{"formula": "InWO4", "sg": "P-1", "case": "no spin", "xc": "r2SCAN", "crystallographic density Dx [g/cm3]": 8.45, "atomisation energy per atom [eV/atom]": 5.59, "DOS(EF) [per eV per atom]": 0.492}